| Crystal | System | Theory | Remark | ε(+1/0) − Ev [eV] | Ec − ε(+1/0) [eV] |
|---|---|---|---|---|---|
| bixbyite Sc2O3 | oxygen-site nitrogen, net spin moment: 0 μB for charge +1, 1 μB for charge 0 | r2SCAN | this method missed its lab check | 0.96 | 3.48 |